Computed values

| Compound | Space group | Case | Theory | Remark | Result |
|---|---|---|---|---|---|
| ordered CdSe0.4Te0.6 | Imm2 | - | r²SCAN | - | volume 33 Å³ per atom |
| As3Ga3InP (11-20) surface | R3m | 6.1 Å thick film | AM05 | doubtful: it includes the strain energy of another functional's geometry | surface energy 0.6 J/m² |
| YAG (Y3Al5O12) | Ia-3d | Zr substituting for Y, 1 in 12 | r²SCAN+rVV10 | - | net spin moment of the cell 1 μB; largest spin moment on one atom 0.451 μB |
| Ti5Sb3 | I4/mcm | (101) surface, 12.0 Å film | MS-B86bl | - | work function 3.9 eV |
| S7SeVW3 | P3m1 | Sb atom occupying a Se lattice site (Sb(Se)), substituted fraction x = 1/4 | rVV10 | - | substitution energy 2.1 eV |
| BeAg2SnS4 | I-4 | - | HSE | - | formation energy -0.5 eV per atom |
| In2PAs | P3m1 | Sb substituting for P (site 3 of 4), 1 in 12 | GGA-PBEsol | - | substitution energy 0.4 eV |
| FrCoF3 | P63/mmc | Cu substituting for Co, 1 in 6 | r²SCAN | doubtful: the run may have ended in a false, metastable or unconverged electronic or spin state | largest spin moment on one atom 2.773 μB |
| lanthanum nickel germanide (La2Ni3Ge) | P-6m2 | - | GGA-PBEsol | - | bulk modulus 97 GPa |
| In12C2PN3 | P1 | - | r²SCAN | - | density 7.396 g/cm³; mean distance to the nearest neighbour 2.384 Å; lattice constant a 6.197 Å; lattice constant b 7.121 Å; lattice constant c 7.905 Å; mean distance from N to its 6 nearest neighbours 2.412 Å |
| Fe2Pt5Ni5 | C2/m | - | GGA-PBEsol | - | density of states within about 0.4 eV of the Fermi level 1.204 states/eV per atom; spin polarisation near the Fermi level -30.39 %; largest spin moment on one atom 2.941 μB |
| SnPtS2Te2 | Imm2 | - | PET-MAD-S 1.6 (machine-learned potential) | - | formation energy -0.3 eV per atom |
| GeRhTe3 | R-3 | - | HSE06+D3 | - | lattice constant a 6.752 Å; lattice constant c 20.45 Å; density 6.892 g/cm³; mean distance to the nearest neighbour 2.566 Å; mean spacing of the layers 6.815 Å |
| rocksalt InSe | - | Li atom occupying an In lattice site (Li(In)), substituted fraction x = 1/16 | r²SCAN | - | substitution energy -1.7 eV |
| S2Se2SnTi | Cm | As atom occupying a S lattice site (As(S)) (site 3 of 3), substituted fraction x = 1/12 | HISS | - | density of states within about 0.4 eV of the Fermi level 0.196 states/eV per atom |
| Al2GeO6Si | P31m | - | SevenNet-l3i5 (machine-learned potential) | - | transverse speed of sound in a polycrystal 4.362 km/s; elastic Debye temperature 636.1 K |
| Ni2CuSb | Fm-3m | (110) surface, 8.3 Å film | r²SCAN+rVV10 | - | computed band gap 0.0 eV |
| Co2Ge3O8 (110) surface | C2/m | 14.7 Å thick film | rigid-ion Morse (force field) | - | surface energy 1.6 J/m² |
| AgAu2CdMg2Y3 | Amm2 | - | r²SCAN | - | volume 23 Å³ per atom |
| Zr2ScRhCu2Al3 | Amm2 | - | vdW-DF3-opt1 | doubtful: it includes the strain energy of another functional's geometry | formation energy -0.6 eV per atom |
| WC-type NNb | P-6m2 | La atom occupying a Nb lattice site (La(Nb)), substituted fraction x = 1/18 | HSE | - | density of states within about 0.4 eV of the Fermi level 0.178 states/eV per atom |
| Ba-Pd-Sn compound BaPd2Sn2 | P4/nmm | (100)-oriented surface, 7.1 Å thick film | HISS+SOC | doubtful: it includes the strain energy of another functional's geometry | surface energy 0.8 J/m² |
| LaO6RuSb | P312 | Fe atom occupying a Ru lattice site (Fe(Ru)), substituted fraction x = 1/6 | r²SCAN+rVV10 | - | substitution energy -1.6 eV |
| Sr-Ni-Ga compound SrNi2Ga2 | P4/nmm | (100)-oriented surface, 6.3 Å thick film | HSE | - | work function 3.4 eV |
| Ca2PtO4 | Cmmm | neutral Ca vacancy, 28-atom cell, from the pure elements | r²SCAN | - | formation energy 8.1 eV |
| BaMn2As2O | P4/mmm | - | r²SCAN | - | density of states within about 0.4 eV of the Fermi level 0.381 states/eV per atom; largest spin moment on one atom 3.758 μB |
| Mo2S3Te | - | sheet | EV93 | doubtful | electron affinity 4.3 eV |
| Ag2GeMnS4 | I-4 | neutral Cu interstitial (Cu(i)), supercell of 32 atoms | WC | - | computed widest gap near the Fermi level 0.499 eV; computed gap between filled and empty levels 0.000 eV |
| ordered PbS0.8Te0.2 (001) surface | Immm | 10.6 Å thick film | HSE | - | ionization potential 4.5 eV |
| lithium lead fluoride (Li2PbF6) | R3 | Ni atom occupying a Li lattice site (Ni(Li)) (site 1 of 2), substituted fraction x = 1/8 | r²SCAN | doubtful: the moment doesn't fit the electron count, so bands are partly filled on this k-mesh | net spin moment of the cell 2.481 μB; largest spin moment on one atom 1.743 μB |
| calcium antimonide (Ca5Sb3) | P6_3/mcm | Pb atom occupying a Sb lattice site (Pb(Sb)), substituted fraction x = 1/12 | r²SCAN | - | substitution energy 1.1 eV |
| hafnium chromium phosphide (HfCrP) | Pnma | (001)-oriented surface, 7.5 Å thick film | r²SCAN | doubtful | density of states within about 0.2 eV of the Fermi level 0.536 states/eV per atom; spin polarisation near the Fermi level 24.03 %; largest spin moment on one atom 2.406 μB |